{"formula": "Re4S3Se2Te3", "sg": "Cm", "xc": "PBE+D3(BJ)", "mean distance from Re to its 6 nearest neighbours [Å]": 2.566}